Relaxed structures from a DFT study of CHNH adsorbed on Al-terminated Ni2Al3(10-11)

They can include metastable forms and reference structures, such as a clean host or a free molecule. Learned potentials proposed many of the starting structures, and made any amorphous part.

A slab (Al60CH2NNi30), relaxed in rev-vdW-DF2 with the first 50 atoms held:
94
Lattice="11.7163 0 0 -5.5533 10.3166 0 0 0 25" pbc="T T F"
Al 5.361 1.13 6
Al 1.908 3.193 6
Al -1.546 5.256 6
Al 6.716 7.32 6
Al 3.262 9.383 6
Al 2.685 0.572 6.107
Al 8.154 1.882 6.054
Al -0.769 2.635 6.107
Al 4.7 3.946 6.054
Al 7.493 4.698 6.107
Al 1.246 6.009 6.054
Al 4.039 6.762 6.107
Al -2.208 8.072 6.054
Al 0.585 8.825 6.107
Al 6.055 10.136 6.054
Ni 9.837 0.777 7.418
Ni 6.383 2.841 7.418
Ni 2.929 4.904 7.418
Ni -0.524 6.967 7.418
Ni -3.978 9.031 7.418
Ni 7.162 0.221 7.528
Ni 3.708 2.284 7.528
Ni 0.254 4.348 7.528
Ni -3.2 6.411 7.528
Ni 5.063 8.474 7.528
Al 2.598 0.427 8.839
Al -0.856 2.49 8.839
Al 7.407 4.553 8.839
Al 3.953 6.617 8.839
Al 0.499 8.68 8.839
Al 5.391 1.179 8.892
Al 8.184 1.932 8.946
Al 1.937 3.243 8.892
Al 4.73 3.995 8.946
Al -1.517 5.306 8.892
Al 1.276 6.059 8.946
Al 6.746 7.369 8.892
Al -2.178 8.122 8.946
Al 3.292 9.433 8.892
Al 6.085 10.185 8.946
Ni 7.074 0.074 10.257
Ni 3.62 2.138 10.257
Ni 0.166 4.201 10.257
Ni -3.287 6.264 10.257
Ni 4.975 8.328 10.257
Ni 0.945 1.582 10.366
Ni 9.207 3.645 10.366
Ni 5.753 5.708 10.366
Ni 2.299 7.771 10.366
Ni -1.155 9.835 10.366
Al 8.115 1.802 11.648
Al -2.258 7.986 11.628
Al 6.002 10.037 11.623
Al 2.617 0.448 11.702
Al -0.833 2.528 11.733
Al 4.63 3.861 11.652
Al 7.424 4.569 11.719
Al 1.176 5.916 11.685
Al 3.956 6.618 11.708
Al 0.515 8.716 11.692
Al 5.421 1.23 11.754
Al 1.943 3.281 11.797
Al -1.495 5.346 11.8
Al 6.768 7.399 11.757
Al 3.313 9.466 11.764
Ni 0.832 1.363 13.14
Ni 5.652 5.519 13.177
Ni -0.471 7.104 13.196
Ni 2.204 7.617 13.17
Ni -3.917 9.073 13.237
Ni -1.27 9.685 13.16
Ni 9.87 0.818 13.256
Ni 6.418 2.928 13.27
Ni 9.138 3.456 13.265
Ni 2.932 4.982 13.309
Al 5.283 1.145 14.449
Al 7.961 1.588 14.417
Al -2.309 7.841 14.422
Al 0.602 8.913 14.449
Al 5.906 9.82 14.393
Al 2.665 0.57 14.48
Al -0.78 2.509 14.508
Al 1.93 3.11 14.514
Al 4.547 3.747 14.457
Al 7.523 4.721 14.497
Al -1.554 5.293 14.53
Al 4.099 6.822 14.457
Al 6.757 7.262 14.454
Al 3.247 9.348 14.483
Al 1.164 5.968 14.564
N 0.4 3.412 15.753
C 0.008 4.863 15.765
H 0.538 3.018 16.691
H -0.162 5.248 16.783

A slab (Al60CH2NNi30), relaxed in rev-vdW-DF2 with the first 50 atoms held:
94
Lattice="11.7163 0 0 -5.5533 10.3166 0 0 0 25" pbc="T T F"
Al 5.361 1.13 6
Al 1.908 3.193 6
Al -1.546 5.256 6
Al 6.716 7.32 6
Al 3.262 9.383 6
Al 2.685 0.572 6.107
Al 8.154 1.882 6.054
Al -0.769 2.635 6.107
Al 4.7 3.946 6.054
Al 7.493 4.698 6.107
Al 1.246 6.009 6.054
Al 4.039 6.762 6.107
Al -2.208 8.072 6.054
Al 0.585 8.825 6.107
Al 6.055 10.136 6.054
Ni 9.837 0.777 7.418
Ni 6.383 2.841 7.418
Ni 2.929 4.904 7.418
Ni -0.524 6.967 7.418
Ni -3.978 9.031 7.418
Ni 7.162 0.221 7.528
Ni 3.708 2.284 7.528
Ni 0.254 4.348 7.528
Ni -3.2 6.411 7.528
Ni 5.063 8.474 7.528
Al 2.598 0.427 8.839
Al -0.856 2.49 8.839
Al 7.407 4.553 8.839
Al 3.953 6.617 8.839
Al 0.499 8.68 8.839
Al 5.391 1.179 8.892
Al 8.184 1.932 8.946
Al 1.937 3.243 8.892
Al 4.73 3.995 8.946
Al -1.517 5.306 8.892
Al 1.276 6.059 8.946
Al 6.746 7.369 8.892
Al -2.178 8.122 8.946
Al 3.292 9.433 8.892
Al 6.085 10.185 8.946
Ni 7.074 0.074 10.257
Ni 3.62 2.138 10.257
Ni 0.166 4.201 10.257
Ni -3.287 6.264 10.257
Ni 4.975 8.328 10.257
Ni 0.945 1.582 10.366
Ni 9.207 3.645 10.366
Ni 5.753 5.708 10.366
Ni 2.299 7.771 10.366
Ni -1.155 9.835 10.366
Al 4.644 3.886 11.649
Al -2.243 7.994 11.63
Al 2.615 0.435 11.7
Al 8.11 1.79 11.657
Al -0.833 2.526 11.738
Al 7.4 4.564 11.708
Al -1.516 5.351 11.745
Al 1.178 5.89 11.671
Al 0.497 8.729 11.724
Al 6.011 10.054 11.65
Al 5.402 1.235 11.78
Al 1.975 3.275 11.775
Al 4.005 6.66 11.764
Al 6.796 7.407 11.767
Al 3.323 9.468 11.794
Ni 2.186 7.621 12.976
Ni 0.845 1.413 13.205
Ni 9.104 3.469 13.193
Ni -0.481 7.019 13.19
Ni -3.893 9.132 13.246
Ni 9.894 0.842 13.277
Ni 6.439 2.926 13.286
Ni 2.942 5.013 13.301
Ni 5.624 5.511 13.28
Ni -1.262 9.619 13.271
Al 2.781 0.752 14.421
Al 4.458 3.565 14.382
Al 7.606 4.848 14.431
Al -1.387 5.17 14.424
Al -2.408 7.681 14.359
Al 5.927 9.878 14.428
Al 5.471 1.013 14.474
Al 8.037 1.645 14.453
Al -0.795 2.592 14.54
Al 1.745 3.309 14.464
Al 6.633 7.361 14.461
Al 3.24 9.352 14.54
Al 1.203 6.042 14.632
Al 3.984 6.754 14.62
Al 0.624 8.696 14.571
N 1.481 7.507 15.948
C 2.965 7.892 15.963
H 1.116 7.428 16.904
H 3.328 8.027 16.993
